cubic BN [F4̄3m], C_B–Mg_B center, charge -1, spin 1/2, about C1 symmetry, nucleus: B with 4 N at 1.54 to 1.57 Å, 2.31 Å from the atom with the most spin | HSE06 (remark: this charge is never the stable one; in a test radical the isotropic part was over 25% off the all-electron value) | principal ¹¹B hyperfine value (smallest in size): 12.4 MHz | principal ¹¹B hyperfine value (middle in size): 14.5 MHz | principal ¹¹B hyperfine value (largest in size): 17.3 MHz | core-polarization part of the isotropic ¹¹B hyperfine coupling: -0.78 MHz
tetragonal HfSiO₄ [I4₁/amd], Al_Si–B_Si center, charge -1, spin 1/2, about Cs symmetry, nucleus: B with 4 O at 1.45 to 1.62 Å, part of the defect, 1.62 Å from the atom with the most spin | HSE06 (remark: in a test radical the isotropic part was over 25% off the all-electron value) | principal ¹¹B hyperfine value (smallest in size): -7.96 MHz | principal ¹¹B hyperfine value (middle in size): -16.2 MHz | principal ¹¹B hyperfine value (largest in size): -17.0 MHz | core-polarization part of the isotropic ¹¹B hyperfine coupling: 1.62 MHz
MgO [Fm-3m], B on Mg's site next to N on O's site, charge -1, spin 1/2, about Cs symmetry, nucleus: B with 1 N at 1.42 Å, 1 O at 1.50 Å and 1 Mg at 2.38 Å, part of the defect and with the most spin | HSE06 (remark: this charge is never the stable one; in a test radical the isotropic part was over 25% off the all-electron value) | principal ¹¹B hyperfine value (smallest in size): 734 MHz | principal ¹¹B hyperfine value (middle in size): 742 MHz | principal ¹¹B hyperfine value (largest in size): 839 MHz | core-polarization part of the isotropic ¹¹B hyperfine coupling: -23.1 MHz
sinoite (Si₂N₂O), B_Si–N_O center, charge -1, spin 1/2, about C1 symmetry, nucleus: B with 4 N at 1.51 to 1.60 Å, part of the defect, 1.51 Å from the atom with the most spin | HSE06 (remark: in a test radical the isotropic part was over 25% off the all-electron value) | principal ¹¹B hyperfine value (smallest in size): -17.0 MHz | principal ¹¹B hyperfine value (middle in size): -25.4 MHz | principal ¹¹B hyperfine value (largest in size): -26.8 MHz | core-polarization part of the isotropic ¹¹B hyperfine coupling: 2.52 MHz
wurtzite AlN, B_Al–Si_Al center, charge 0, spin 1/2, about C1 symmetry, nucleus: B with 3 N at 1.59 Å and 1 Al at 2.46 Å, part of the defect and with the most spin | HSE06 (remark: in a test radical the isotropic part was over 25% off the all-electron value) | principal ¹¹B hyperfine value (smallest in size): 66.4 MHz | principal ¹¹B hyperfine value (middle in size): 66.4 MHz | principal ¹¹B hyperfine value (largest in size): 165 MHz | core-polarization part of the isotropic ¹¹B hyperfine coupling: -44.5 MHz